| Formula | Symmetry | System | Theory | Remark | Result | experiment |
|---|---|---|---|---|---|---|
| GeSi5C2 | R3m | +2% biaxial strain in the (0001) plane, other dimensions held | GFN1-xTB (tight binding) | doubtful: it relaxed to a cell whose proportions differ from the given one's by over 8% | strain-induced change in total energy 8.930 meV/atom; average in-plane stress (σxx + σyy)/2 (tensile > 0) 4.423 GPa | - |
| indium triiodide (InI3) | - | 2D form | r2SCAN meta-GGA | - | ΔHf -0.79 eV per atom | - |
| cubic barium dichloride | Fm-3m | uniaxially strained by +1.5% along [001] | DFT (PBEsol) | - | theoretical density 3.621 g/cm^3; average nearest-neighbor distance 3.142 Å; shortest Cl–neighbor distance in the first coordination shell 3.142 Å; largest Cl–ligand distance in the first coordination shell 3.142 Å; mean strain normal to the load axis -0.421 % | unstrained BaCl2 (Pnma): density 3.9 g/cm³ (given as relative density) |
| cubic In4AsN3 | P-43m | uniaxially strained by +1.5% along [001] | DFT (PBE) | - | calculated E_gap 0.00 eV | - |
| Hf2GeSiO8 | Imm2 | - | r2SCAN meta-GGA | - | conduction-band effective mass 0.45 m₀ | - |
| tetragonal Sn3Si | P-4m2 | -3% isotropic strain within the (100) plane | GFN1-xTB (tight binding) | - | strain-induced change in total energy 13.20 meV/atom; average in-plane stress (σxx + σyy)/2 (tensile > 0) -2.146 GPa | - |
| tetragonal rutile vanadium(IV) oxide | - | ε = -1.5% along [001], all other strain components zero | DFT (PBEsol) | - | average nearest-neighbor distance 1.897 Å; shortest O–neighbor distance in the first coordination shell 1.897 Å; largest O–ligand distance in the first coordination shell 1.911 Å | - |
| Ir2GaSn | P-6m2 | - | PET-OMAD-S (machine-learned potential) | - | Voigt–Reuss–Hill shear modulus 38.86 GPa; Young's modulus (Voigt–Reuss–Hill average) 108.1 GPa; elastic stiffness constant C11 168.4 GPa; elastic stiffness constant C12 149.2 GPa; elastic stiffness constant C13 149.1 GPa; elastic stiffness constant C33 313.8 GPa | - |